Bromine hopping between interstitial positions in anatase titanium dioxide (space group I41/amd) (path: the lowest for long-range travel within one plane, charge -1) was studied in DFT-r2SCAN (remark: not checked against measurements), where its migration barrier at a hydrostatic volumetric strain of -1.5% equals 0.759 eV, its migration barrier at a hydrostatic volumetric strain of +1.5% equals 0.948 eV, its migration energy at +2% biaxial strain in the (001) plane equals 0.663 eV, its migration energy at -1% strain under uniaxial stress along [100], most favorable orientation equals 0.910 eV and its migration energy at +1% strain under uniaxial stress along [100], most favorable orientation equals 0.834 eV.
Within rev-vdW-DF2, an ordered monolayer of the sulfonic acid C12H26O3S (R-SO3H → RSO3* + H*, R = dodecyl, H* on a surface anion) on clean (10-10) facet of GaN (Γ = 3.04 molecules nm⁻², 1/cell) (remark: this kind of calculation missed its lab check; such changes were mostly too negative) is found to have a Φ_coated − Φ_uncoated (step in E_vac at zero band bending) of -0.39 eV.
The vacancy–nitrogen complex (V_O–N_O) in cubic yttrium oxide (charge +2, spin 1/2, about C1 symmetry, nucleus: Y with 4 O at 2.16 to 2.24 Å and 1 N at 2.21 Å, 2.21 Å from the atom with the most spin) was studied in DFT-HSE06 (remark: the isotropic part lacks core polarization), where its ⁸⁹Y principal hyperfine coupling constant (smallest in magnitude) equals -19.7 MHz, its intermediate-magnitude principal component of A(⁸⁹Y) equals -19.9 MHz and its ⁸⁹Y hyperfine A-tensor eigenvalue of largest magnitude equals -42.7 MHz.
Within rev-vdW-DF2//r2SCAN+rVV10, the removal of one surface atom as H2O(g) on rearranged form of fluorinated α-Al2O3(1-102), with terminal F and bridging F, after adsorbing 1.6 HF per nm² (in-plane supercell area: 1.22 nm2) (remark: not checked against measurements; a rebuilt layer, which a real surface needn't reach; an upper bound) is found to have a removal energy of the most easily removed site found, with surface species providing any ligands of 3.26 eV.
Within HSE06-D3(BJ)//r2SCAN+rVV10, the reaction SiH2(g) + CH3* → CH2(SiH3)* (insertion in a surface bond) at a surface Si atom on otherwise H-capped (11-20) surface of the 4H polytype of SiC (an adjacent C capped with H, A_cell = 1.07 nm²) (remark: not checked against measurements) is found to have an E(TS) − E(adsorbed reactants) of 0.80 eV, an energy of the transition state with respect to the infinitely separated reactants of 0.27 eV and a reverse barrier height of 3.02 eV.
The reaction GeH3SiH3(g) + H* → SiH3* + GeH4(g) (exchange with a surface group; the two bonds swap partners) at a surface Ge atom on H-covered Ge(111) (1.25 nm² cell) was studied in rev-vdW-DF2//r2SCAN+rVV10 (remark: not checked against measurements), where its surface reaction barrier from the adsorbed reactant, E_act equals 1.94 eV, its TS energy vs. separated reactants equals 1.73 eV, its barrier for the back reaction of the adsorbed products equals 2.17 eV and its overall barrier height, largest energy difference between any state and a later, higher one, counting desorption equals 1.94 eV.
A Mo atom (bonded to 1 O at 2.13 Å, 1 B at 2.17 Å and 8 Mo at 2.46 to 3.01 Å; bonded to the added B; 0.3 Å into the electrode from the electrode's outer plane) at interstitial B (1.2 Å outside the electrode's outer plane) in a stack of sandwich of non-crystalline Al2O3 between molybdenum (110) slabs enriched in oxygen by 6.2 atoms per nm² was studied in PBEsol ΔSCF on r2SCAN geometries (remark: atoms' shifts narrowly missed their lab check; one small model of the interface; the stack has a lower, rebuilt form; includes a wider rearrangement of the stack; atoms move off their sites), where its change in the same atom's Mo 3d binding energy on introducing the defect equals -0.59 eV, its initial-state contribution to the Mo 3d core-level shift relative to the same atom without the defect equals -0.67 eV and its ΔEB^final(Mo 3d), screening term only, vs. the same atom without the defect equals 0.08 eV.
Within r2SCAN+rVV10, the reaction Si-O + H2S → Si-SH + H-O of one molecule with one Si-O bond in OSG (SiCOH) with one methyl group per Si atom (modeled as Si22C22O33H66) (reactant complex, for one Si–O bond (1.63 Å, Si–O–Si angle 132°) chosen for a low-lying TS, with 3 O and 1 C around the attacked Si and 2 Si around the leaving O) (remark: the glass is a bond-switching model) is found to have a Bader effective charge of the Si being attacked of 3.16 e, a Bader charge q(O) of the leaving atom of -1.64 e, a Bader charge of the sulfur from the molecule of -0.01 e and a net Bader charge on the transferring H of 0.02 e.